compound & case & theory & remark & defect segregation energy, E_seg, from the TiSi2 bulk to the boundary (negative for attraction) [eV] \\
\hline
diffusion of the pair of substitutional Co and a vacancy on Si sites along the (131) twin boundary in C54 TiSi2 & with a the shortest axis and c the longest & r2SCAN meta-GGA & not checked against measurements & -2.15 \\